Simulation summary

tetragonal Sn₃CuLa [I4mm, #107] by DFT (PBEsol) -> formation energy -0.40 eV/atom
cubic AgAl₅S₈ [F4̄3m, #216] by PET-MAD-S 1.6 (machine-learned potential) -> formation energy -1.15 eV/atom
CaMn2Si2N [I4/mmm] by hybrid DFT (HSE06) (remark: not the ground state; doubtful) -> formation energy -0.26 eV/atom
orthorhombic GaInB₂Sb₄ [Amm2, #38] by DFT (r2SCAN) -> formation energy 0.27 eV/atom
monoclinic NbTa₃AsP₃ [Cm, #8] by optB88-vdW (remark: doubtful: it includes the strain energy of another functional's geometry) -> formation energy -0.82 eV/atom
cubic Li₆AsO₅I [F4̄3m, #216] by vdW-DF2 -> formation energy -2.06 eV/atom
trigonal Zn₂Cd₂S₃Se [P3m1, #156] by DFT (PBEsol) -> formation energy -0.67 eV/atom
hexagonal CrGeN₂ [P6₃/mmc, #194] by PET-OMat-S (machine-learned potential) -> formation energy -0.05 eV/atom
cubic Cu₄ZrMg [F4̄3m, #216] by SevenNet-l3i5 (machine-learned potential) -> formation energy -0.17 eV/atom
tetragonal MgBeGe₂As₄ [I4̄2m, #121] by hybrid DFT (HSE06) -> formation energy -0.25 eV/atom
monoclinic ZnNb₂Cl₆ [C2/m, #12] by r2SCAN+D3(BJ)+SOC -> formation energy -1.39 eV/atom
La2PSb [P4/mmm] by TM -> formation energy -1.36 eV/atom
tetragonal Ga₂Au₂Ir₂TiHf [P4̄m2, #115] by hybrid DFT (HSE06) -> formation energy -0.55 eV/atom
rhombohedral Al₂Ga₂BAs₅ [R3m, #160] by DFT (PBEsol) -> formation energy -0.18 eV/atom
tetragonal Ni₅CoPtMn [P4/mmm, #123] by hybrid DFT (HSE06) -> formation energy -0.20 eV/atom
orthorhombic Nb₂NaLiO₆ [Pmm2, #25] by DFT (PBEsol) -> formation energy -2.55 eV/atom
orthorhombic CuNiAgHf [Pmmm, #47] by r2SCAN+rVV10 -> formation energy 0.01 eV/atom
tetragonal ZnAgSc₂Ba [I4mm, #107] by DFT (PBEsol) -> formation energy -0.05 eV/atom
SrIn2S2Se2 [Cccm] by optB86b-vdW (remark: doubtful: it includes the strain energy of another functional's geometry) -> formation energy -1.09 eV/atom
hexagonal CdCsP [P6₃/mmc, #194] by PET-OMAD-S (machine-learned potential) -> formation energy -0.34 eV/atom
MgTiIrTl [F-43m] by DFT (PBEsol) -> formation energy -0.19 eV/atom
cubic In₂Mg₆N [Fm3̄m, #225] by DFT (LDA) -> formation energy -0.39 eV/atom
tetragonal GaNi₂Ag [P4/mmm, #123] by DFT (PBEsol) -> formation energy -0.13 eV/atom
orthorhombic HfCdMg₅O₈ [Immm, #71] by DFT (PBEsol) -> formation energy -2.57 eV/atom